{"compound": "Sr24MnNbW6N32", "space_group": "P1", "system": "gap: own, wavelength: 589, thickness: 500", "method": "r2SCAN with independent particles and r2SCANh's gap", "polarization anisotropy of the absorption onset [eV]": 0.12, "optical absorption coefficient α at 589 nm [per μm]": 0.57, "photovoltaic efficiency limit for an absorber thickness of 500 nm [%]": 16.2, "independent-particle electronic dielectric constant": 5.20}
{"compound": "orthorhombic CoTe2", "method": "r2SCAN+rVV10", "ΔEf [eV/atom]": -0.2, "observed": "formation enthalpy = -19.5 kcal/mol (measured at 603-723 K, corrected to 298 K with estimated heat capacity change, emf cell)"}
{"compound": "Nd4Bi3Te", "space_group": "I4/mmm", "method": "r2SCAN+rVV10", "volume [Å^3/atom]": 33}
{"compound": "ZnAlCrO4", "space_group": "P4122", "method": "DFT-r2SCAN", "volume [Å^3/atom]": 10}